Simulation summary

Task: estimate the r²SCAN+rVV10 with HSE06 band edges result for a Bi atom occupying a Ga lattice site (BiGa) in ordered Ga0.5Al0.5Sb (space group P-4m2, #115) (an ordered alloy, with the pure elements as reservoirs) (remark: not checked against measurements).
Answer: formation energy with the Fermi level at midgap 1.70 eV and most stable charge state with the Fermi level at midgap 0.00 e

Task: estimate the DD-PBE0 on r²SCAN geometries result for cobalt interstitial in amorphous GeO2 (charge +2, mean over cells) (remark: not checked against measurements; a learned potential made the glass).
Answer: activation barrier for moving 10 Å from the ground-state site 1.49 eV

Task: estimate the DFT-r2SCAN result for K on Ti's site in tetragonal BaTiO3 (remark: the perfect host is probably unstable at 0 K).
Answer: Bader charge of the K atom in charge state +1 0.81 e and Bader charge of the K atom in charge state -3 0.76 e

Q: What does RPBE//r²SCAN+rVV10 give for the etch step (*NH)2(*O)Si(OH) + HF(g) + HF(g) → (*NH)(*O)SiF(OH) + *NH2 + HF(g) (HF breaking the Si-N back bond, with a second HF as the proton's relay) on amorphous Si2N2O terminated with 1.7 NH2, 3.4 OH and 3.4 NH groups per nm² (at the Si that starts bonded to O at 1.62, O at 1.66, N at 1.70 and N at 1.73 Å, whose 1.73 Å bond breaks, 1.18 nm² cell) (remark: r2SCAN+rVV10 missed its lab check on barriers; a higher saddle may lie on the way; its edge-sharing tetrahedra may be unusually reactive; one patch of a glass that a learned potential made; one site of one small amorphous model; the surface is metastable, as it has a lower form)?
A: The activation barrier relative to the adsorbed reactants is 0.82 eV, the ΔE‡ measured from the separated reactants is -0.16 eV and the reverse activation energy relative to the adsorbed products is 0.69 eV.